First-principles data

* BaSrTi2O6 (space group Pm), +0.8% biaxial strain in the (100) plane: GGA-PBEsol longest distance from Sr to its first shell of neighbours 2.827 Å, strain normal to the (100) plane -0.841 %